A Zn atom (bonded to 4 O at 1.96 to 2.06 Å) in In-Ga-Zn oxide (amorphous, 1:2:1 metal atomic ratio) (defect-free, melt-quenched sample 2) was studied in HSE06 on r²SCAN geometries (remark: such values missed their lab check; a learned potential made the glass), where its ⁶⁷Zn quadrupole coupling constant (C_Q) equals 16.7 MHz.
A Zn atom (bonded to 4 O; 3.76 Å from the defect) at an O vacancy (charge 0; the missing O was bonded to 1 Ga and 2 Zn; nearest metals Ga at 1.4 Å, Zn at 1.6 Å, Zn at 2.2 Å, Ga at 3.1 Å and Ga at 3.5 Å) in gallium zinc oxide (amorphous, 1 Ga per 1 Zn) was studied in HSE06 on r²SCAN geometries (remark: such values missed their lab check; a learned potential made the glass), where its ⁶⁷Zn quadrupole coupling constant (C_Q) equals 24.1 MHz.